DFT results

With transition-state theory on RPBE//r2SCAN+rVV10, we obtain for the reaction O-WF5* + HCOOH → O-WF4(O2CH)* + HF (co-reactant's ligand exchange; following O-H* + WF6 → O-WF5* + HF; the grafted W is bonded to one O of the surface) on α-cristobalite SiO₂(101) with a single-silanol density of 4.9 nm⁻² (1.63 nm² cell) (remark: r2SCAN+rVV10 missed its lab check on barriers; a higher saddle may lie on the way) a log10 of the rate of crossing the barrier in s⁻¹ (from the gas at 1 Torr, per free site, 100 °C) of -13.5, a log10 of the rate of crossing the barrier in s⁻¹ (from the gas at 1 Torr, per free site, 200 °C) of -10.6, a log10 of the rate of crossing the barrier in s⁻¹ (from the gas at 1 Torr, per free site, 300 °C) of -8.6, a log10 of the rate of crossing the barrier in s⁻¹ (from the gas at 1 Torr, per free site, 400 °C) of -7.2, a log10 of the rate constant of crossing the barrier in s⁻¹ (from the adsorbed state, 100 °C) of -5.7 and a log10 of the rate constant of crossing the barrier in s⁻¹ (from the adsorbed state, 200 °C) of -2.0.